Simulation summary

[Y(C2H3O2)(OH)(H2O)5]⁺ cation in water, distorted dodecahedral, singlet, ligand bound by 2 carboxyl O; ligand, in any protonation state: acetate | B3LYP-D4/C-PCM with no outer waters | d_min(Y–O_carboxyl) 2.443 Å | longest Y–O(carboxyl) bond length 2.451 Å | d(Y–OH) 2.167 Å | minimum Y–O(H2O) bond distance 2.425 Å | length of the longest yttrium–water bond 2.453 Å